According to DFT (LDA), polar orthorhombic (Pca21) HfO2 with Be on 3.12% of the cation sites and compensating vacancies on 1.56% of the O sites ((001) film at +2% biaxial strain, one quasi-random Hf31BeO63 cell, single domain, axis 1 the long one and 3 along the polarization as counted from fluorite) (remark: not checked against measurements) has a piezoelectric constant d33,f of a clamped film (along its normal) of -7.03 pm/V.